Ba2PtNi [R3m, no. 160], neutral hydrogen interstitial defect, 28-atom cell / DFT-PBEsol / density of states within about 0.4 eV of the Fermi energy 0.857 states/eV per atom / near-EF spin polarization -1.21 % / cell spin magnetic moment 0.884 μB / maximum local spin moment 0.151 μB
Mg3Y3IrCuZn [P3, no. 143] / N12 / density of states within about 0.4 eV of the Fermi energy 0.788 states/eV per atom
Zr4InN2 [Cmcm] / HSE12s / density of states within about 0.4 eV of the Fermi energy 0.319 states/eV per atom
BaPtSi3 [I4mm, no. 107], palladium substitutional on platinum, 1 in 5 / DFT-r2SCAN / density of states within about 0.4 eV of the Fermi energy 0.313 states/eV per atom
Ca2Zn3InGa4 [C222, no. 21], sodium substitutional on calcium, 1 in 6 / DFT-r2SCAN / density of states within about 0.4 eV of the Fermi energy 0.298 states/eV per atom
Sc26CdN27 [Fm-3m, no. 225] / r2SCAN+rVV10 / density of states within about 0.4 eV of the Fermi energy 0.133 states/eV per atom
Pt9AuCu2 [P4/mmm, no. 123], indium substitutional on gold, 1 in 4 / optPBE-vdW / density of states within about 0.4 eV of the Fermi energy 0.917 states/eV per atom
Zr2RhCo [Cmcm, no. 63] / DFT-PBEsol / density of states within about 0.4 eV of the Fermi energy 0.677 states/eV per atom / shear modulus (VRH average) 51.67 GPa / modulus of elasticity (Hill average) 140.6 GPa / frequency of the highest optical mode at Γ in the computed cell 236.7 cm^-1 / Poisson's ratio νH in the Hill approximation 0.360 / vL (polycrystal) 5.271 km s⁻¹
Pt7Pd [Fm-3m, no. 225], gold substitutional on platinum (next to 12 Pt), 1 in 28 / DFT-r2SCAN / density of states within about 0.4 eV of the Fermi energy 1.479 states/eV per atom
SmAu2Si2 [I4/mmm, no. 139] / PBEsol+U+SOC / density of states within about 0.4 eV of the Fermi energy 0.514 states/eV per atom / maximum local spin moment 5.431 μB / largest magnitude of the atomic orbital moment μL 1.957 μB
Ba2CuO3 [Immm, no. 71], bismuth substitutional on copper, 1 in 5 / HISS (remark: doubtful: the average over energy may be far from the value at the Fermi level itself, and can even change the other way) / density of states within about 0.4 eV of the Fermi energy 0.093 states/eV per atom
G-phase MnAl12, cobalt substitutional on aluminum, 8.33% Co / DFT (LDA) / density of states within about 0.4 eV of the Fermi energy 0.493 states/eV per atom
Ir3Ni [P-6m2, no. 187], neutral antisite nickel on the iridium sublattice (next to 12 Ir), 36-atom cell / HISS / density of states within about 0.4 eV of the Fermi energy 0.849 states/eV per atom
CdI2-type TiTe2 / DFT (LDA) / density of states within about 0.4 eV of the Fermi energy 0.564 states/eV per atom
La2PtPd3Al4 [P-4m2, no. 115], silicon substitutional on aluminum (site 2 of 3), 1 in 16 / DFT-r2SCAN / density of states within about 0.4 eV of the Fermi energy 0.657 states/eV per atom
InCr3VTe8 [R3m, no. 160], neutral tellurium vacancy (next to 3 Cr), 26-atom cell / DFT-PBEsol / density of states within about 0.4 eV of the Fermi energy 0.385 states/eV per atom / near-EF spin polarization 72.29 % / cell spin magnetic moment 21.69 μB / maximum local spin moment 3.274 μB
HfZr4N5 [I4/mmm], Nb substituting for Zr (site 2 of 2), 12.5% Nb / LDA (VWN) / density of states within about 0.4 eV of the Fermi energy 0.345 states/eV per atom
La2Pd2In [P4/mbm, no. 127], silver substitutional on palladium, 1 in 12 / DFT (LDA) / density of states within about 0.4 eV of the Fermi energy 0.690 states/eV per atom
Hf3Mo2Pd [Cmmm, no. 65], neutral hafnium vacancy (14-fold site), 24-atom cell / DFT-r2SCAN / density of states within about 0.4 eV of the Fermi energy 0.870 states/eV per atom
V7Al [R-3m, no. 166], zinc substitutional on aluminum, 1 in 4 / DFT-r2SCAN / density of states within about 0.4 eV of the Fermi energy 1.228 states/eV per atom
Pd9CuIn2 [P4/mmm, no. 123], neutral antisite indium on the palladium sublattice (site 1 of 4), 24-atom cell / WC / density of states within about 0.4 eV of the Fermi energy 0.744 states/eV per atom
Pt2Si [P-62m] / BEEF-vdW / density of states within about 0.4 eV of the Fermi energy 0.213 states/eV per atom
C15 TiCr2, ruthenium substitutional on chromium, 1 in 16 / MS-B86bl / density of states within about 0.4 eV of the Fermi energy 0.652 states/eV per atom
ZrGaAl2 [I4/mmm] / DFT-HSE06 / density of states within about 0.4 eV of the Fermi energy 0.258 states/eV per atom
SnGe2 [Cm, no. 8], antimony substitutional on germanium (site 6 of 8), 1 in 24 / DFT-r2SCAN / density of states within about 0.4 eV of the Fermi energy 0.173 states/eV per atom
Cu2PSe4 [I-42m, no. 121], sulfur substitutional on selenium, 1 in 20 / DFT-HSE06 / density of states within about 0.4 eV of the Fermi energy 0.565 states/eV per atom
Pt3Al [P4/mbm, no. 127] / r2SCAN+D3(BJ) / density of states within about 0.4 eV of the Fermi energy 0.507 states/eV per atom
Ti2PdGe2 [P4/mbm] / DFT-HSE06 / density of states within about 0.4 eV of the Fermi energy 0.429 states/eV per atom
MgLaZn [P31m, no. 157], gallium substitutional on zinc (next to 6 La and 3 Mg), 1 in 9 / DFT-r2SCAN / density of states within about 0.4 eV of the Fermi energy 0.786 states/eV per atom
AmSb [R-3m, no. 166] / PBEsol+SOC / density of states within about 0.4 eV of the Fermi energy 1.987 states/eV per atom / maximum local spin moment 5.952 μB / largest magnitude of the atomic orbital moment μL 1.081 μB
Ca2IrCuN [P4/mmm, no. 123], ruthenium substitutional on iridium, 1 in 6 / optB88-vdW / density of states within about 0.4 eV of the Fermi energy 0.379 states/eV per atom
TiTa2VSi8 [C2, no. 5], neutral silicon vacancy (next to 4 Si, 2 Ta, 1 Ti and 1 V), 36-atom cell / DFT-HSE06 / density of states within about 0.4 eV of the Fermi energy 0.313 states/eV per atom